Crystal & Space group & Theory & Remark & Result \\
\hline
YBiCI2 & P3m1 & r2SCAN+D4 & - & magnetization M 0.00 μB/atom \\
In3SbTe2 & I4/mmm & r2SCAN+rVV10, for the best-conducting or the mean polarisation & above a zero of ε1 at 1.42 eV that is too damped to count & lowest plasmon excitation energy (polarization-averaged or polarized along the best-conducting direction) 14.03 eV \\
CaMgIn$_4$Sn$_2$ & P4/mmm & DFT (r2SCAN) & - & E$_{form}$ -0.21 eV/atom \\
BaMg4Sb2Te2 & R-3m & DFT (r2SCAN) & - & maximum eigenvalue of the hole effective-mass tensor 1.64 m₀; valence-band DOS effective mass 1.58 m₀; energy separation to the next band at the valence band maximum 0.02 eV; minimum splitting between the top two valence bands near the VBM 0.00 eV \\
UScB$_4$ & P6/mmm & PBEsol, harmonic & - & maximum phonon frequency (PBEsol) 845 cm^-1; most negative phonon frequency (PBEsol, 0 if no imaginary modes) 0 cm^-1; lowest non-acoustic phonon frequency at Γ using the PBEsol functional (negative values denote imaginary modes) 195 cm^-1 \\
tetragonal YC2 & I4/mmm & PBEsol, harmonic & - & lowest non-acoustic phonon frequency at Γ using the PBEsol functional (negative values denote imaginary modes) 340 cm^-1; GGA-PBEsol frequency of the top Gamma-point phonon excluding the LO shift 1645 cm^-1; minimum phonon wavenumber over wave vectors that double the unit cell (DFT-PBEsol, negative when imaginary) 81 cm^-1; most negative phonon frequency (PBEsol, 0 if no imaginary modes) 0 cm^-1; maximum phonon frequency (PBEsol) 1645 cm^-1; average phonon wavenumber in GGA-PBEsol 434 cm^-1 \\
BaNbO2N & Pma2 & hybrid DFT (HSE06) & - & magnetization M 0.00 μB/atom \\
NaCaTaS$_4$ & Pnma & r2SCAN+rVV10 with independent particles and HSE06's gap, at 589 nm & - & optical birefringence at λ = 589 nm (provided ħω is below the direct bandgap) 0.092; refractive index at 589 nm (for photon energies below the direct gap) 2.28 \\
Ca$_3$LaGa$_8$ & P6/mmm & DFT (r2SCAN) & - & computed bandgap energy 0.00 eV \\
Y3Ni2Ge3 & Cmcm & DFT (r2SCAN) & - & magnetization M 0.00 μB/atom \\
KZnSO$_{4}$F & P4/n & DFT (r2SCAN) & - & E$_{form}$ -1.93 eV/atom \\
SiAsH & P3m1 & r2SCAN+rVV10 & - & calculated density 2.98 g cm⁻³; energy relative to the most stable decomposition products 44 meV/atom; atomization energy per atom 3.44 eV/atom \\